r2SCAN ΔSCF on r2SCAN+rVV10 geometries gives a surface Zr atom (bonded to 6 O and H, and to C of the adsorbate; 1.3 Å below the adsorbate-free surface's top heavy atom) beside intact adsorbed ZnEt2 on hydroxylated m-ZrO2(-111) slab with 4.5 bridge-bonded OH per nm² of surface (surface coverage 0.75 nm⁻²) (remark: its lab check passed, but had no case like this; a bond of the surface opens; less sure for a transition metal in a compound) a ΔEB(Zr 3d5/2) relative to the substrate line of 0.17 eV, a ΔBE_initial(Zr 3d5/2) vs. substrate peak of 0.24 eV and a relaxation contribution to the Zr 3d5/2 chemical shift with respect to the substrate peak of -0.07 eV.